Computed values

Formula, Space group, System, Functional, Remark, Result
cubic CoSi, P213, "V_Co–Cl complex, Cl neighboring 5 Si and 2 Co, vacancy creation included, reference states: Cl2(g) for added Cl, elemental cobalt for removed Co", RPBE on rescaled r2SCAN geometries, not checked against measurements, solution energy (without zero-point energy) 6.31 eV; solution energy (with zero-point energy from r2SCAN) 6.34 eV
orthorhombic Mo2C, Pbcn, point defect Zn_i, PBEsol on r2SCAN geometries, not checked against measurements, solution energy (against bulk Zn) 4.37 eV
hexagonal MoC, P-6m2, "point defect F_i, F at its most stable position, relative to F2 gas", RPBE on rescaled r2SCAN geometries, not checked against measurements, solution energy (without zero-point energy) 2.70 eV; solution energy (with zero-point energy from r2SCAN) 2.75 eV
cubic WN, Pm-3m, point defect Ge_W, RPBE on r2SCAN geometries, not checked against measurements, solution energy (against bulk Ge and bulk W) 3.84 eV
iridium interstitial in amorphous Y2Si2O7, -, "in charge state -1, EF = (E_VBM + E_CBM)/2, averaged over the most favourable site per cell", HSE06 on r2SCAN geometries, not checked against measurements; a learned potential made the glass; the glass settled further in some cells, solution energy (against a free Ir atom) -1.65 eV
TaN, P-6m2, Sb on Ta's site, RPBE on r2SCAN geometries, not checked against measurements, solution energy (against bulk Sb and bulk Ta) 5.52 eV
platinum interstitial in amorphous Al2O3, -, "in the 0 charge state, mean over the most stable site of each cell", PBEsol on r2SCAN geometries, not checked against measurements; a learned potential made the glass, solution energy (against bulk Pt) 2.61 eV; solution energy (against a free Pt atom) -3.80 eV
IrO2, P42/mnm, "P trapped at a vacancy of O, P next to 3 Ir and 1 O, including the vacancy's formation, P taken from PH3 with release of H2, removed O referred to the pure element", r²SCAN, not checked against measurements, solution energy (without zero-point energy) 2.72 eV; solution energy (with zero-point energy) 2.58 eV